With r2SCAN+rVV10, we obtain for Nb10FeRe [I4/mmm] a calculated Eg of 0.0 eV.

With mBEEF, we obtain for YInS2 [P63/mmc] a calculated Eg of 1.4 eV.